Calculated properties

At the r2SCAN+rVV10 level, RuScSi in P6̄2m, No. 189 (face: (2 0 1)) shows a surface energy of the lowest termination of (201) of 2.26 J/m².